| crystal | case | method | remark | result |
|---|---|---|---|---|
| a-SiO2 with an OH site density of 4.1 sites/nm² | ethanethiol adsorbed, slab cell with a surface area of 1.45 nm² | transition-state theory on optB88-vdW//r2SCAN+rVV10 | not checked against measurements; one patch of a glass that a learned potential made; the slab has a lower form | Arrhenius parameter E_a of molecular desorption at 250 °C 0.85 eV; log10 of the rate coefficient for molecular desorption in s⁻¹ at 150 °C 5.9; log10 of the rate coefficient for molecular desorption in s⁻¹ at 250 °C 7.9; log10 of the rate coefficient for molecular desorption in s⁻¹ at 350 °C 9.2; log10 of the rate coefficient for molecular desorption in s⁻¹ at 450 °C 10.1 |
| clean Ru(0001) | bis(ethylcyclopentadienyl)ruthenium adsorbed on a full inhibitor layer of butylphosphonic acid (bound by BuPO3H2 → PC4H10O3* + ½ H2; 5.7 per nm²), less one molecule per cell,, slab cell with a surface area of 1.57 nm² | transition-state theory on optB88-vdW//r2SCAN+rVV10 | not checked against measurements; the reference layer relaxed to a lower form; with estimated vibrations | Arrhenius parameter E_a of molecular desorption at 250 °C 0.84 eV; log10 of the rate coefficient for molecular desorption in s⁻¹ at 150 °C 8.2; log10 of the rate coefficient for molecular desorption in s⁻¹ at 250 °C 10.2; log10 of the rate coefficient for molecular desorption in s⁻¹ at 350 °C 11.4 |
| β-phase Si3N4(0001) covered by 6.0 OH and 6.0 NH per nm² | tricarbonyl(trimethylenemethane)ruthenium adsorbed on a full inhibitor layer of bis(dimethylamino)dimethylsilane (bound by SiMe2(NMe2)2 + H* → SiC4H12N* + C2H7N; 2.0 per nm²), less one molecule per cell,, slab cell with a surface area of 1.50 nm² | transition-state theory on r2SCAN+rVV10 | not checked against measurements; the slab has a lower form; with estimated vibrations | Arrhenius parameter E_a of molecular desorption at 250 °C 0.58 eV; log10 of the prefactor of molecular desorption in s⁻¹ at 250 °C 17.6; log10 of the rate coefficient for molecular desorption in s⁻¹ at 150 °C 10.6; log10 of the rate coefficient for molecular desorption in s⁻¹ at 250 °C 11.9; log10 of the rate coefficient for molecular desorption in s⁻¹ at 350 °C 12.8 |
| clean Cu(111) | Hf(NO3)4 adsorbed, slab cell with a surface area of 0.88 nm² | transition-state theory on optB88-vdW//r2SCAN+rVV10 | not checked against measurements; the adsorbed molecule has a nearly broken bond | Arrhenius parameter E_a of molecular desorption at 250 °C 1.01 eV; log10 of the rate coefficient for molecular desorption in s⁻¹ at 150 °C 6.3; log10 of the rate coefficient for molecular desorption in s⁻¹ at 250 °C 8.6; log10 of the rate coefficient for molecular desorption in s⁻¹ at 350 °C 10.2; log10 of the rate coefficient for molecular desorption in s⁻¹ at 450 °C 11.2 |
| bare C54-phase TiSi2(001) | tetrakis(dimethylamido)hafnium adsorbed on a full inhibitor layer of 3-hexyne (bound by hexyne → C6H9* + H*; 2.6 per nm²), less one molecule per cell,, slab cell with a surface area of 1.57 nm² | transition-state theory on r2SCAN+rVV10 | not checked against measurements; the slab has a lower form; with estimated vibrations | Arrhenius parameter E_a of molecular desorption at 250 °C 1.86 eV; log10 of the prefactor of molecular desorption in s⁻¹ at 250 °C 24.1; log10 of the rate coefficient for molecular desorption in s⁻¹ at 150 °C 1.9; log10 of the rate coefficient for molecular desorption in s⁻¹ at 250 °C 6.1; log10 of the rate coefficient for molecular desorption in s⁻¹ at 350 °C 9.0 |
| bare W(110) | bis(acetylacetonato)dioxomolybdenum adsorbed on a full inhibitor layer of aniline (bound by aniline → C6H6N* + ½ H2; 2.0 per nm²), less one molecule per cell,, 1.48 nm² cell | transition-state theory on r2SCAN+rVV10 | not checked against measurements; with estimated vibrations | Arrhenius parameter E_a of molecular desorption at 250 °C 6.11 eV; log10 of the prefactor of molecular desorption in s⁻¹ at 250 °C 22.9; log10 of the rate coefficient for molecular desorption in s⁻¹ at 150 °C -49.9; log10 of the rate coefficient for molecular desorption in s⁻¹ at 250 °C -36.0; log10 of the rate coefficient for molecular desorption in s⁻¹ at 350 °C -26.5 |
| a-HfO2 with an OH site density of 6.7 sites/nm² | ethanethiol adsorbed, slab cell with a surface area of 1.19 nm² | transition-state theory on HSE06-D3(BJ)//r2SCAN+rVV10 | not checked against measurements; one patch of a glass that a learned potential made | Arrhenius parameter E_a of molecular desorption at 250 °C 0.95 eV; log10 of the rate coefficient for molecular desorption in s⁻¹ at 150 °C 5.5; log10 of the rate coefficient for molecular desorption in s⁻¹ at 250 °C 7.7; log10 of the rate coefficient for molecular desorption in s⁻¹ at 350 °C 9.2; log10 of the rate coefficient for molecular desorption in s⁻¹ at 450 °C 10.2 |
| bare TiN(100) | (dimethylamino)trimethylsilane adsorbed, 1.16 nm² cell | transition-state theory on rev-vdW-DF2//r2SCAN+rVV10 | not checked against measurements | Arrhenius parameter E_a of molecular desorption at 250 °C 0.88 eV; log10 of the rate coefficient for molecular desorption in s⁻¹ at 150 °C 8.9; log10 of the rate coefficient for molecular desorption in s⁻¹ at 250 °C 10.9; log10 of the rate coefficient for molecular desorption in s⁻¹ at 350 °C 12.2; log10 of the rate coefficient for molecular desorption in s⁻¹ at 450 °C 13.2 |
| amorphous Ta2O5 with 4.7 OH per nm², carrying the product of O-H* + Ru(dmbd)(CO)3 → O-Ru(CO)3(dmbd·H)* | H2 adsorbed, slab cell with a surface area of 1.27 nm² | transition-state theory on r2SCAN+rVV10 | not checked against measurements; one patch of a glass that a learned potential made; the precursor's own reaction is doubtful; the slab has a lower form | Arrhenius parameter E_a of molecular desorption at 250 °C 0.02 eV; log10 of the prefactor of molecular desorption in s⁻¹ at 250 °C 12.6; log10 of the rate coefficient for molecular desorption in s⁻¹ at 150 °C 12.4; log10 of the rate coefficient for molecular desorption in s⁻¹ at 250 °C 12.4; log10 of the rate coefficient for molecular desorption in s⁻¹ at 350 °C 12.5; log10 of the rate coefficient for molecular desorption in s⁻¹ at 450 °C 12.5 |
| amorphous Al2O3 with 7.2 OH per nm² | bis(cyclopentadienyl)dimethylhafnium adsorbed, 1.11 nm² cell | transition-state theory on optB88-vdW//r2SCAN+rVV10 | not checked against measurements; includes a surface proton's move; one patch of a glass that a learned potential made; the slab has a lower form | Arrhenius parameter E_a of molecular desorption at 250 °C 0.96 eV; log10 of the rate coefficient for molecular desorption in s⁻¹ at 150 °C 8.3; log10 of the rate coefficient for molecular desorption in s⁻¹ at 250 °C 10.5; log10 of the rate coefficient for molecular desorption in s⁻¹ at 350 °C 12.0; log10 of the rate coefficient for molecular desorption in s⁻¹ at 450 °C 13.0 |
| clean Ir(111) | aniline adsorbed, slab cell with a surface area of 1.02 nm² | transition-state theory on optB88-vdW//r2SCAN+rVV10 | not checked against measurements | Arrhenius parameter E_a of molecular desorption at 250 °C 2.10 eV; log10 of the rate coefficient for molecular desorption in s⁻¹ at 150 °C -4.5; log10 of the rate coefficient for molecular desorption in s⁻¹ at 250 °C 0.3; log10 of the rate coefficient for molecular desorption in s⁻¹ at 350 °C 3.6; log10 of the rate coefficient for molecular desorption in s⁻¹ at 450 °C 5.9 |
| clean Mo(110) | MoO2Br2 adsorbed on a full inhibitor layer of acetic acid (bound by AcOH → C2H3O* + O* + ½ H2; 3.9 per nm²), less one molecule per cell,, slab cell with a surface area of 1.54 nm² | transition-state theory on r2SCAN+rVV10 | not checked against measurements; with estimated vibrations | Arrhenius parameter E_a of molecular desorption at 400 °C 3.00 eV; log10 of the prefactor of molecular desorption in s⁻¹ at 400 °C 18.2; log10 of the rate coefficient for molecular desorption in s⁻¹ at 250 °C -10.7; log10 of the rate coefficient for molecular desorption in s⁻¹ at 400 °C -4.3; log10 of the rate coefficient for molecular desorption in s⁻¹ at 550 °C -0.2 |
| a-TiO2 with an OH site density of 4.1 sites/nm² | MoO2Cl2 adsorbed on a full inhibitor layer of aniline (bound by aniline + OH* → C6H6N* + H2O; 2.7 per nm²), slab cell with a surface area of 1.46 nm² | transition-state theory on HSE06-D3(BJ)//r2SCAN+rVV10 | not checked against measurements; one patch of a glass that a learned potential made; with estimated vibrations | Arrhenius parameter E_a of molecular desorption at 400 °C 1.56 eV; log10 of the rate coefficient for molecular desorption in s⁻¹ at 250 °C 2.4; log10 of the rate coefficient for molecular desorption in s⁻¹ at 400 °C 5.8; log10 of the rate coefficient for molecular desorption in s⁻¹ at 550 °C 7.9 |
| bare Si0.5Ge0.5(100), with buckled dimers (p(2×2)) | Ge2H6 adsorbed, 1.22 nm² cell | transition-state theory on r2SCAN+rVV10 | not checked against measurements; one random arrangement of the alloy | Arrhenius parameter E_a of molecular desorption at 250 °C 0.62 eV; log10 of the prefactor of molecular desorption in s⁻¹ at 250 °C 16.1; log10 of the rate coefficient for molecular desorption in s⁻¹ at 150 °C 8.7; log10 of the rate coefficient for molecular desorption in s⁻¹ at 250 °C 10.1; log10 of the rate coefficient for molecular desorption in s⁻¹ at 350 °C 11.1; log10 of the rate coefficient for molecular desorption in s⁻¹ at 450 °C 11.7 |
| OH-terminated a-MoO3 (4.1 OH/nm²) as a model for molybdenum native oxide | HfCl4 adsorbed on a full inhibitor layer of (dimethylamino)trimethylsilane (bound by SiMe3(NMe2) + H* → SiC3H9* + C2H7N; 2.7 per nm²), slab cell with a surface area of 1.46 nm² | transition-state theory on ωB97M-V//r2SCAN+rVV10 | not checked against measurements; one patch of a glass that a learned potential made; with estimated vibrations | Arrhenius parameter E_a of molecular desorption at 250 °C 1.09 eV; log10 of the rate coefficient for molecular desorption in s⁻¹ at 150 °C 4.8; log10 of the rate coefficient for molecular desorption in s⁻¹ at 250 °C 7.3; log10 of the rate coefficient for molecular desorption in s⁻¹ at 350 °C 9.0 |